DFT results

Crystal & Case & Functional & Remark & Result \\
\hline
an N vacancy with added H near the interface of Si3N4 on the polar faces of GaN & 1.4 Å into the amorphous Si3N4 from interface 2, the N face, (000-1), of GaN against Si3N4 & TASK & one site in one model; one charge is only metastable; the passivant doesn't stay bonded at the defect; the same calculation in HSE06 missed its lab check & (+1/0) charge transition level above the VBM of GaN 0.36 eV \\
O vacancy with added N near the SiO$_{2}$/GaN(1$\bar{1}$00) interface & distance from interface 1 into the amorphous SiO$_{2}$: 0.7 Å & TASK & one site in one model; one charge is only metastable; the defect moves or rebonds away from this site; includes a wider rearrangement of the stack; the same calculation in HSE06 missed its lab check & (+2/+1) charge transition level above the VBM of GaN -0.37 eV; (+1/0) charge transition level above the VBM of GaN -1.00 eV \\